CH3NCH2/NiSi(111) with mixed Ni/Si termination by rev-vdW-DF2 => shortest C–Si bond length between adsorbate and surface 1.95 Å, shortest N–Si bond length between adsorbate and surface 1.94 Å, C–H bond length in the adsorbate 1.10 Å, maximum C-N bond length within the adsorbate 1.51 Å